DFT results

fct PtFe, at 8 GPa / r²SCAN / calculated band-gap energy 0.0 eV
Mo2TiSe6 [P3m1, #156] / HSE06+D3(BJ) (remark: doubtful: it includes the strain energy of another functional's geometry) / formation energy from the elements -0.9 eV per atom
Mg2Al6N [Fm-3m] / PET-MAD-S 1.6 (machine-learned potential) (remark: doubtful: the cell is unstable against strain in DFT) / G_VRH 6.95 GPa / E_VRH 20.13 GPa / elastic tensor component C11 70.16 GPa / elastic tensor component C12 63.00 GPa / elastic tensor component C44 10.81 GPa / Poisson's ratio νH in the Hill approximation 0.449
WCrPb2O6 [Fm-3m, #225], +1.6% uniaxial strain along [110] / rMS-RPBEl / calculated band-gap energy 0.0 eV
ordered In0.25Al0.75P0.5Sb0.25As0.25 [Cm, #8], -2% biaxial strain in the (100) plane / r²SCAN (remark: doubtful) / conduction-band effective mass 0.33 m_e
ordered In0.5Al0.5P0.5As0.5 [P3m1, #156] / HSE06 / conduction-band effective mass 0.14 m_e
GaAl2PAs2 [Imm2, #44], +6.75% shear strain between [100] and [001] / PBEsol / mean nearest-neighbour distance 2.381 Å / distance from aluminum to the closest atom in its first coordination shell 2.368 Å / largest Al–ligand distance in the first coordination shell 2.480 Å
Al8Pt2Rh3Ir3 [Fmm2, #42], Fmm2 order with 43% unlike pairs / HSE06 (remark: doubtful: it includes the strain energy of another functional's geometry) / E_rel (reference: Fmm2 ordering, 57% unlike pairs) -1.995 meV/atom
SnAl2ZnN4 [Pm, #6] / PBEsol (remark: without LO-TO splitting) / highest phonon wavenumber at q = 0 (without LO–TO splitting) 722 cm⁻¹
Al2YCNO [R-3m, #166] / r²SCAN / hole conductivity effective mass (directional harmonic mean) 0.454 m_e
Ga4Au2Sc3 [C2/m, #12] / HSE06 / formation energy from the elements -0.7 eV per atom
C9H6FeO8 [P-1], at 1 GPa / HSE06+D3(BJ) / calculated band-gap energy 3.7 eV
zinc-blende Si0.5Ge0.5 [F-43m, #216], +2% uniaxial strain along [001] / HSE06 / conduction-band effective mass 0.26 m_e
Hg4PbMg2Se7 [R3m, #160] / PBEsol / atomic volume 29 Å³ per atom
zinc-blende InP, +4.5% shear strain between [001] and [110] / HSE06 / mean nearest-neighbour distance 2.537 Å / distance from phosphorus to the closest atom in its first coordination shell 2.537 Å / largest P–ligand distance in the first coordination shell 2.575 Å
Sc2Mg2O5 [P63/mmc, #194] / r²SCAN / G_VRH 60.53 GPa / E_VRH 160.2 GPa / elastic tensor component C11 253.8 GPa / elastic tensor component C12 152.9 GPa / elastic tensor component C13 77.41 GPa
CuIrTi6 [Pm-3, #200] / PBEsol / formation energy from the elements -0.3 eV per atom
AsP [C2/m, #12], at 0.5 GPa / PBEsol / atomic volume 21 Å³ per atom
InSb [Cmcm, #63], -1% biaxial strain in the (010) plane / HSE06 / DOS near EF (about ±0.4 eV) 0.314 states/eV per atom
HfSe2 [R-3m] / r²SCAN+D3(BJ) / formation energy from the elements -1.6 eV per atom
CoRh8 [I4/mmm, #139], at 8 GPa / PBEsol / DOS near EF (about ±0.2 eV) 1.386 states/eV per atom / spin polarization ratio near the Fermi energy 9.34 %
AlIn6AsP2Sb4 [Cm, #8] / r²SCAN / atomic volume 30 Å³ per atom
GaCuP2Se6 [P-31c, #163], on the lattice of AgGaP2Se6 / GW (G₀W₀@HSE06) / calculated direct gap Eg,dir 1.349 eV
BaAsO3 [Fm-3m, #225] / PBEsol (remark: doubtful) / hole conductivity effective mass (directional harmonic mean) 0.638 m_e
Y2Co6Al3B [P-6m2], -3% uniaxial strain along [0001] / r²SCAN (remark: doubtful) / atomic volume 14 Å³ per atom
Ni6PdIr2Mn3 [Pmm2, #25] / PBEsol / density 11.81 g/cc / mean nearest-neighbour distance 2.524 Å / lattice constant a 3.592 Å / lattice parameter b 3.636 Å / unit-cell edge length c 10.85 Å / average Mn-site bond length (12 nearest neighbors) 2.556 Å
LaNiPtSn2 [P4/nmm] / r²SCAN / atomic volume 21 Å³ per atom
Cs2MnBr4 [I4/mmm] / PBEsol (remark: not the ground state) / hole conductivity effective mass (directional harmonic mean) 0.480 m_e / G_VRH 7.29 GPa / E_VRH 19.24 GPa / elastic tensor component C11 33.68 GPa / elastic tensor component C12 9.15 GPa / elastic tensor component C13 10.43 GPa
RuIr5Ta2Si4 [I4/mmm, #139] / rev-vdW-DF2 (remark: doubtful: it includes the strain energy of another functional's geometry) / formation energy from the elements -0.6 eV per atom
Ba2PbS3 [P-3m1], P3m1 order with 17% unlike pairs / r²SCAN / E_rel (reference: P-3m1 ordering, 33% unlike pairs) 0.499 meV/atom
C4HN5 [P21/c] / r²SCAN+rVV10 / conduction-band effective mass 2.42 m_e
Re7Fe [Fm-3m] / PBEsol / elastic tensor component C44 229.1 GPa / largest single-site spin moment (m_max) 1.059 μ_B / Poisson's ratio νH in the Hill approximation 0.288 / isotropic aggregate VP 5.556 km s⁻¹ / transverse elastic wave velocity in the polycrystal 3.032 km s⁻¹ / Debye temperature derived from elastic moduli 416.6 K